First-principles data

Formula; Symmetry; Case; Method; Remark; Distance from the Au atom to its nearest neighbour, Te (charge -2) [Å]; Displacement of the Au atom from the lattice site (charge -2) [Å]
rhombohedral bismuth telluride; #166; substitutional Au impurity at the Bi site; DD-RSH-CAM; this charge state isn't settled; 2.68; 1.31